Computed values

We ran r²SCAN on CdZnSi₂P₄ (I4̄2m) and found that its reflectivity at 58.4 nm (TDDFT) is 5.9 %, its reflectivity at 30.4 nm (TDDFT) is 0.18 %, its TDDFT absorption depth at 58.4 nm is 28.7 nm and its TDDFT absorption depth at 30.4 nm is 51.3 nm.

When CsCl-type IrGa (Pm3̄m) is calculated with LDA, the reflectivity at 58.4 nm (TDDFT) is 13.8 %, the reflectivity at 30.4 nm (TDDFT) is 1.56 %, the TDDFT absorption depth at 58.4 nm is 9.1 nm and the TDDFT absorption depth at 30.4 nm is 12.6 nm.

We ran r²SCAN on Mg₂Mn₆CN (P4/mmm) and found that its reflectivity at 58.4 nm (TDDFT) is 5.8 %, its reflectivity at 30.4 nm (TDDFT) is 0.30 %, its TDDFT absorption depth at 58.4 nm is 13.9 nm and its TDDFT absorption depth at 30.4 nm is 27.3 nm.

When Li₁₂Mg₆Ga (R3̄) is calculated with LDA, the reflectivity at 58.4 nm (TDDFT) is 0.20 %, the reflectivity at 30.4 nm (TDDFT) is 0.00 %, the TDDFT absorption depth at 58.4 nm is 315.3 nm and the TDDFT absorption depth at 30.4 nm is 528.3 nm.

When Mo₃Cr₂MnB₄ (Pm) is calculated with r²SCAN, the reflectivity at 58.4 nm (TDDFT) is 33.0 %, the reflectivity at 30.4 nm (TDDFT) is 1.4 %, the TDDFT absorption depth at 58.4 nm is 6.0 nm and the TDDFT absorption depth at 30.4 nm is 10.5 nm.

When Ca₂YRuO₆ (Pc) is calculated with r²SCAN, the reflectivity at 58.4 nm (TDDFT) is 5.4 %, the reflectivity at 30.4 nm (TDDFT) is 3.92 %, the TDDFT absorption depth at 58.4 nm is 9.9 nm and the TDDFT absorption depth at 30.4 nm is 11.2 nm.